{"compound": "single Au adatom at a square-microfacet (A-type) step on the Ru(0001) surface", "method": "r2SCAN+rVV10", "remark": "this method missed its lab check on barriers; the slab's magnetism may be an artefact", "hopping barrier on the upper terrace [eV]": 0.108, "barrier for descending the step by a hop, from its upper edge [eV]": 0.305, "Ehrlich-Schwoebel barrier by a hop (descent saddle less terrace saddle) [eV]": 0.167}